Simulation summary

Formula	System	Method	Remark	Spin population summed over all Al atoms [electrons]	Spin population summed over all H atoms [electrons]	Spin population summed over all O atoms [electrons]
theta-Al2O3	complex formed by an interstitial hydrogen atom and an interstitial hydrogen atom, charge state -1, total spin 1/2, approximate point group C1	PBEsol on HSE06 geometries	this charge is never the stable one	0.09	0.48	0.43